At the r²SCAN+SOC level, Si at a substitutional site (Si_{Pd}) in palladium [Fm-3m] (substitution level 1/27) shows a density of states within about 0.4 eV of the Fermi level of 1.428 states/eV per atom.
According to HISS+SOC, a neutral Sb-on-P antisite in GaAl2PSb2 [Cm] (30-atom cell) (remark: doubtful: the k-points may have missed a band edge, or a crossing of bands) has a computed widest gap near the Fermi level of 1.631 eV and a computed gap between filled and empty levels of 1.631 eV.
At the DFT-HSE06 level, a slab cut parallel to the (0001) plane of Au8AgZn6 (thickness: approx. 11 Å, indexing: ordered cell, substitution: Ni for outermost Au) shows a density of states within about 0.2 eV of the Fermi level of 0.311 states/eV per atom.
At the r²SCAN+D3(BJ) level, the (11-20) surface of Hf2TiNbN4 [R3m] (7.8 Å film) shows a density of states within about 0.2 eV of the Fermi level of 0.449 states/eV per atom.
According to DFT-r2SCAN, N incorporated on the As sublattice (N_{As}) (next to 4 In) in In3Ga2As2Sb3 [R3m] (substitution level 1/8) has a lattice constant a of 4.351 Å, a lattice constant c of 53.31 Å, a mean distance from the doped site to its 4 nearest neighbours of 2.278 Å and a change in volume per atom of -2.837 %.
At the DFT-r2SCAN level, Ba8SrCa3N4Bi4 [I4/mmm] shows a formation energy of -1.01 eV/atom.
According to GAM, Sc incorporated on the Hf sublattice (Sc_{Hf}) in HfPdSi [Pnma] (substitution level 1/8) has a substitution energy of 0.75 eV.
According to DFT-PBEsol, MgCd3Zn2S6 [P31m] has a bulk modulus of 65 GPa.
According to DFT-PBEsol, In3S4 [Fd-3m] has a Poisson's ratio (Hill average) of 0.429, a longitudinal speed of sound in a polycrystal of 3.961 km/s, a transverse speed of sound in a polycrystal of 1.398 km/s and an elastic Debye temperature of 164.7 K.
At the DFT-r2SCAN level, Ti2Pt2S5O3 [Cm] (remark: doubtful: the cell and its end members may not have kept one structure) shows an energy of mixing from TiPtO4 and TiPtS4 in the I41md structure of -10.05 meV/atom.
At the SOGGA level, Bi6Sb4SeS [C2/m] shows a volume of 29.0 Å³/atom.
At the SCAN+rVV10 level, CrMo3Fe2 [Amm2] (remark: doubtful: it includes the strain energy of another functional's geometry) shows an energy of mixing from Cr2Fe and Mo2Fe in the Fmmm structure of -125.1 meV/atom.
At the DFT-HSE06 level, HfCu2 [P6/mmm] shows a density of states within about 0.4 eV of the Fermi level of 0.395 states/eV per atom.
According to DFT-HSE06, Ce substituting for Lu in M'-LuTaO4 [P2/c] (1 in 4) has a computed widest gap near the Fermi level of 3.034 eV, a computed gap between filled and empty levels of 2.498 eV, a net spin moment of the cell of 1 μB and a largest spin moment on one atom of 0.963 μB.
At the SevenNet-l3i5 (machine-learned potential) level, the YScAgCu(110) surface [F-43m] (4.8-Å-thick slab) shows a surface energy of 0.74 J/m2.
According to DFT-HSE06, Al substituting for Ge in MgPt7Ge2Bi2 [Fmmm] (1 in 4) has a substitution energy of -0.17 eV.
At the MGGAC level, Ca2MgPt2 [Immm] shows a density of states within about 0.2 eV of the Fermi level of 0.395 states/eV per atom.
According to BLYP, the Cu4MnSe4(001) surface [I-42m] (11.1-Å-thick slab) has a net magnetic moment of 0.33 μB/atom.
According to DFT-r2SCAN, a slab cut parallel to the (110) plane of LaYAgCu (ca. 8 Å thick, outermost silver exchanged for cadmium) has a computed band gap of 0.00 eV.
According to DFT-r2SCAN, In substituting for Zn in SrPtZn [P-6m2] (1 in 8) has a lattice constant a of 4.377 Å, a lattice constant c of 4.358 Å, a mean distance from the doped site to its 3 nearest neighbours of 2.636 Å and a change in volume per atom of 1.860 %.
At the DFT-PBEsol level, Mn incorporated on the Sn sublattice (Mn_{Sn}) in distrontium stannate [P42/ncm] (substitution level 1/4) shows a lattice constant a of 5.602 Å, a lattice constant c of 12.63 Å, a mean distance from the doped site to its 6 nearest neighbours of 1.910 Å and a change in volume per atom of -4.246 %.
At the PBEsol+DMFT level, VCoPtPd [I-4m2] shows a largest lasting moment of a d shell in the paramagnet of 0.540 μB, a largest instantaneous moment of a d shell of 1.935 μB and a mass enhancement of the quasiparticles of 1.614.
At the SOGGA level, the Cs2SrMnBr6(10-10) surface [P-3m1] (20.0-Å-thick slab) shows a computed band gap of 2.05 eV.
At the DFT-PBEsol level, the Mg3S2Se(010) surface [Immm] (13.2-Å-thick slab) shows an ionization energy of 5.10 eV.
At the r²SCAN+SOC level, the (11-20) surface of Mg4PtPdGe2 [P-6m2] (6.6 Å film) shows a work function of 4.11 eV.
According to HISS, the Na2LiPSe4(100) surface [I-4] (7.1-Å-thick slab) has an electron affinity of 3.37 eV.
According to PET-OMat-S (machine-learned potential), Al substituting for Mn in MnTe2 [P-3m1] (1 in 9) (remark: doubtful: it includes the strain energy of another functional's geometry) has a substitution energy of -0.17 eV.
At the HSE06+D3 level, Ag2Se3STa2O14 [Pm] shows a density of 5.651 g/cm³, a mean distance to the nearest neighbour of 1.769 Å, a lattice constant a of 6.720 Å, a lattice constant b of 7.240 Å, a lattice constant c of 6.792 Å and a β of the conventional cell of 107.8 °.
At the r²SCAN+SOC level, the BaZn2Al(11-20) surface [R-3m] (4.4-Å-thick slab) shows a density of states within about 0.2 eV of the Fermi level of 0.473 states/eV per atom.
According to DFT (LDA), Te incorporated on the Ag sublattice (Te_{Ag}) in wurtzite-stannite Ag2HgSnSe4 (substitution level 1/8) (remark: doubtful: the moment doesn't fit the electron count, so bands are partly filled on this k-mesh) has a net spin moment of the cell of 0.861 μB and a largest spin moment on one atom of 0.503 μB.
According to DFT-r2SCAN, Cu incorporated on the Fe sublattice (Cu_{Fe}) (site 2 of 6) in MnFe9CoPt [P4mm] (substitution level 1/18) has a density of states within about 0.4 eV of the Fermi level of 0.592 states/eV per atom, a spin polarisation near the Fermi level of -53.29 %, a net spin moment of the cell of 58.63 μB and a largest spin moment on one atom of 3.349 μB.
At the DFT-HSE06 level, SnGePt2O8 [Immm] shows a computed band gap of 1.35 eV.